When gaseous Cu(nacnac)(N2)⁺ (doublet, cation of: (N,N'-dimethyl-2,4-pentanediiminato)(dinitrogen)copper) is calculated with ωB97X-D3(BJ), the Hirshfeld charge q(Cu) is 0.42 e, the Hirshfeld charge on the N,N'-dimethyl-2,4-pentanediiminato ligand is 0.50 e, the Hirshfeld charge of the dinitrogen ligand is 0.08 e, the net Hirshfeld spin population at the Cu site is 0.03, the Hirshfeld spin population on the N,N'-dimethyl-2,4-pentanediiminato ligand is 0.96 and the Hirshfeld spin population on the dinitrogen ligand is 0.00.